Computed values

PBE+D3(BJ) predicts that Se substituting for F in L-SbOF (Pnma) (1 in 8) has a computed largest eigenvalue gap in the neighborhood of the Fermi level of 2.397 eV and a computed E$_{gap}$ (HOMO-LUMO) of 0.333 eV.

r2SCAN predicts that GeSiO4 (Cmmm) (under -1.5% of biaxial strain in the (001) plane ({001} on the underlying tetragonal axes)) has a computed largest eigenvalue gap in the neighborhood of the Fermi level of 4.239 eV and a computed E$_{gap}$ (HOMO-LUMO) of 4.239 eV.

HSE06@PBE gives α-LiAlO$_{2}$ a computed largest eigenvalue gap in the neighborhood of the Fermi level of 8.724 eV and a computed E$_{gap}$ (HOMO-LUMO) of 8.724 eV.

r2SCAN+D3(BJ)-ATM gives the neutral V$_{O}$ defect (site 1 of 9) in Ba$_{2}$SrTi$_{3}$O$_{9}$ (Pm, no. 6) (30-site supercell) (remark: doubtful: the moment doesn't fit the electron count, so bands are partly filled on this k-mesh) a computed largest eigenvalue gap in the neighborhood of the Fermi level of 1.614 eV and a computed E$_{gap}$ (HOMO-LUMO) of 0.000 eV.

PBE0+D3(BJ) gives the Bi$_{Mg}$ defect in La$_{4}$MgOS$_{6}$ (P6$_{3}$mc, no. 186) (site fraction 1/4) a computed largest eigenvalue gap in the neighborhood of the Fermi level of 2.525 eV, a computed E$_{gap}$ (HOMO-LUMO) of 0.000 eV, a total spin magnetic moment of the cell of 1 Bohr magnetons and a largest local spin magnetic moment μ$_{spin}$ of 0.180 Bohr magnetons.

r2SCAN gives Sc$_{5}$In$_{2}$N$_{7}$ (C2/m, no. 12) a computed largest eigenvalue gap in the neighborhood of the Fermi level of 1.284 eV and a computed E$_{gap}$ (HOMO-LUMO) of 1.284 eV.

HSE06 gives the neutral Hf$_{Zr}$ defect in a sheet of ordered Hf$_{0.5}$Zr$_{0.5}$S$_{2}$ (36-site supercell) a computed largest eigenvalue gap in the neighborhood of the Fermi level of 1.918 eV and a computed E$_{gap}$ (HOMO-LUMO) of 1.918 eV.

PBEsol gives ordered Al$_{0.2}$In$_{0.4}$Ga$_{0.4}$P (I-4m2, no. 119) a computed largest eigenvalue gap in the neighborhood of the Fermi level of 0.965 eV and a computed E$_{gap}$ (HOMO-LUMO) of 0.965 eV.